Computed values

crystal	case	theory	remark	result
Si(100)-(2×1), with one Cl on each dimer atom	Hf atom (in C13H17HfO; bonded to O and 10 C, and to Cl of the surface) of reacted Hf(MeCp)2Me(OMe) (split into C13H17ClHfO (with Cl from the slab, with no bond to the surface) and CH3 (on Si)), coverage 0.42 per nm²	r²SCAN ΔSCF on r²SCAN+rVV10 geometries	its lab check passed, but had no case like this; its calibration, in a metal, may not carry over; other products may be lower; less sure for a transition metal in a compound	Hf 4f7/2 core ionization energy (relative to the vacuum level of the surface with no adsorbate, calibrated using one experimental peak) 21.00 eV
hydroxyl-covered m-HfO2(-111) with terminal OH at 2.3/nm², bridging OH at 2.3/nm² and H2O at 2.3/nm²	surface Hf atom (bonded to 6 O, and to Cl of the adsorbate; 1.9 Å below the adsorbate-free surface's top heavy atom; one of 2 alike) beside reacted SiCl4 (split into Cl3Si (on Hf and O) and Cl (with no bond to the surface)), surface concentration Γ = 0.76 nm⁻²	PBEsol ΔSCF on r²SCAN+rVV10 geometries	its lab check passed, but had no case like this; its calibration, in a metal, may not carry over; other products may be lower; less sure for a transition metal in a compound	Hf 4f7/2 core ionization energy (relative to the vacuum level of the surface with no adsorbate, calibrated using one experimental peak) 20.74 eV
α-cristobalite SiO2(101) with 4.9 single silanols per nm²	Hf atom (in C8H21HfN2S; bonded to 2 N and S, and to 2 O of the surface) of the adsorbed product of the step O-Hf(NEt2)3* + H2S → O-Hf(NEt2)2(SH)* + HNEt2 (earlier: Hf(NEt2)4 binds at O-H and loses NEt2 as HNEt2), coverage 0.61 per nm²	PBEsol ΔSCF on r²SCAN+rVV10 geometries	its lab check passed, but had no case like this; its calibration, in a metal, may not carry over; the product may have lower forms; less sure for a transition metal in a compound	Hf 4f7/2 core ionization energy (relative to the vacuum level of the surface with no adsorbate, calibrated using one experimental peak) 20.67 eV
TaN(100) (cubic, clean, distorted)	Hf atom (bonded to 4 N, and to N of the surface) of intact adsorbed Hf(NEtMe)4, surface concentration Γ = 0.65 nm⁻²	RPBE ΔSCF on r²SCAN+rVV10 geometries	its lab check passed, but had no case like this; the thin slab distorts; the surface is metastable, as it has a lower form; the slab is probably too thin, so it may be 0.4 eV off; its calibration, in a metal, may not carry over; less sure for a transition metal in a compound	Hf 4f7/2 core-level binding energy relative to EF (calibrated against one experimental peak) 15.74 eV